anatase TiO2 (I41/amd), N on O's site next to interstitial H, charge 0 by r2SCAN meta-GGA (remark: such values missed their lab check, which had only other elements) → Ti 2p core-electron binding energy shift ΔCEBE referenced to defect-free bulk (initial-state model, mean of 2 atoms at a distance of 2.1 Å from the defect centre) -0.26 eV, initial-state ΔBE(Ti 2p) vs. defect-free crystal (single atom at r = 2.2 Å from defect center) -0.13 eV, initial-state ΔBE(Ti 2p) vs. defect-free crystal (single atom at r = 3.5 Å from defect center) -0.02 eV